Calculated properties

Formula, Space group, Theory, Remark, E_f [eV per atom]
W3Rh, "Immm, no. 71", r2SCAN meta-GGA, -, 0.16
TaTiC2, "Pmmn, no. 59", PET-OMAD-S (machine-learned potential), -, -0.88
Ca2Pd3Al, "R-3m, no. 166", r2SCAN meta-GGA, -, -0.82
MgNbZn2, Fm-3m, r2SCAN meta-GGA, -, 0.11
NaBaTi2O6, P4/mmm, BEEF-vdW, -, -2.73
Ti3In, P4/mmm, optB86b-vdW, -, -0.10
K3AuSe2, "R-3c, no. 167", PBEsol+D3(BJ), -, -0.95
RaAu2F6, Immm, PET-MAD-S 1.6 (machine-learned potential), -, -2.12
Cd2HgS2Te, Imm2, DFT (PBEsol), -, -0.42
Pb5Se4Te, "C2/m, no. 12", HSE06 hybrid DFT, -, -0.57
K2PtO2, "Cmc21, no. 36", DFT-LDA, doubtful: it includes the strain energy of another functional's geometry, -1.33
MnFe2ZnN, P4/mmm, HSE06 hybrid DFT, -, -0.07
Zr7TiN4, "Imm2, no. 44", DFT (PBEsol), -, -1.37
KH2PO3S, "Cm, no. 8", DFT (PBEsol), -, -1.60
MgCdSSe, "Pmc21, no. 26", PET-MAD-S 1.6 (machine-learned potential), -, -1.19
Ta5Ru, "C2/m, no. 12", DFT (PBEsol), -, -0.20